First-principles data

Calculations on a random substitutional alloy of Zn₀.₂₅Mn₀.₇₅S in F4̄3m, no. 216 with DFT-r2SCAN yield a mean nearest neighbour distances (Zn–S) of 2.35 Å and a mean nearest neighbour distances (Mn–S) of 2.40 Å.
Calculations on manganese on the hafnium site in Hf₃O₃N₂ in Cm, no. 8 (site 2a at 0.05 0 0.68) with r2SCAN with HSE06 band edges yield a unpaired electrons (charge +3) of 0.00, a unpaired electrons (charge +2) of 1, a unpaired electrons (charge +1) of 2, a unpaired electrons (charge 0) of 3, a unpaired electrons (charge -1) of 4 and a unpaired electrons (charge -2) of 5.
Calculations on Ba₃Ir(CN)₃ (101̄0) in P6₃/m, no. 176 (top layer N, then Ba, from the bulk band edges) with DFT-HSE06 yield an electron affinity of 1.1 eV.
With DFT-r2SCAN, we obtain for the (11-22) surface of Sc2(HPO3)3 in P63/m (ending in H (out of H2O2) over O, O (out of PO), HO (out of HPO), Sc2PO, O, P (out of HPO), P (out of PO), HO2 (out of H2O2) and 2 O, from the bulk band edges) an ionization potential of 7.3 eV.
With DFT-r2SCAN, we obtain for TbMn₄Al₈ (110) in I4/mmm, no. 139 (top layer 2 Mn, then 2 Al) a work function of 4.3 eV.
With DFT-r2SCAN, we obtain for the (111) surface of ZrRh2Pt in P4/mmm (ending in ZrRh2Pt over ZrRh2Pt) an outer atoms move out from slab middle (Zr) of -0.08 Å, an outer atoms move out from slab middle (Rh) of -0.06 Å and an outer atoms move out from slab middle (Pt) of -0.04 Å.
With r2SCAN+rVV10 with HSE06 band edges, we obtain for iron on the hafnium site in hafnium disulphide in R3̄m, no. 166 (in the growth that favours it most) a formation energy with Fermi level at valence band top (charge +1) of 1.37 eV, a formation energy with Fermi level at valence band top (charge 0) of 1.72 eV, a formation energy with Fermi level at valence band top (charge -1) of 2.35 eV and a formation energy with Fermi level at valence band top (charge -2) of 3.91 eV.
With DFT-r2SCAN, we obtain for Ti₃AuH₃ (211) in Pm3̄n, no. 223 (top layer TiH, then TiAuH) a work function of 3.7 eV.
With r2SCAN with HSE06 band edges, we obtain for cobalt on the lithium site in beta-LiAsSe₂ (remark: further charges may be stable) a unpaired electrons (charge +2) of 2, a unpaired electrons (charge +1) of 3 and a unpaired electrons (charge 0) of 2.
Calculations on HfFeP in Pnma, no. 62 with DFT-r2SCAN yield a nearest neighbours (Fe–P) of 2.36 Å and a nearest neighbours (Hf–P) of 2.63 Å.
With r2SCAN with HSE06 band edges, we obtain for nitrogen on the oxygen site in BaZn₃V₂O₈(OH)₂ in R3̄m, no. 166 (site 6c at 0 0 0.21, in the growth that favours it most) (remark: By its imaginary polar vibration the perfect crystal would distort at 0 K, and these numbers are for the undistorted form) a formation energy with Fermi level at valence band top (charge 0) of 3.48 eV and a formation energy with Fermi level at valence band top (charge -1) of 5.18 eV.
Calculations on LuBiO₂ (101̄1) in R3̄m, no. 166 (top layer a half layer of Bi, then O) with DFT-r2SCAN yield an outer atoms move out from slab middle (Bi) of -0.20 Å.